Simulation summary

We ran DD-r2SCANH with spin-orbit coupling on K3AsSe3 (P2_13) and found that its theoretical band gap is 3.8 eV.
When sulfospurrite (calcium sulfosilicate) is calculated with an estimate of Ce³⁺'s light (r2SCAN+U ΔSCF and a learned potential's force constants, scaled to measurement), the est. Ce(III) 5d-to-4f transition energy in emission is 3.29 eV.
When an InZnAgTe3(100) slab (Cm) is calculated with r2SCAN+rVV10 (remark: may be polar), the surface energy σ is 0.5 J/m^2.
We ran r2SCAN on ThSiO4 (thorium silicate) (P2_1/c) and found that its magnetic moment per atom is 0.0 μB per atom.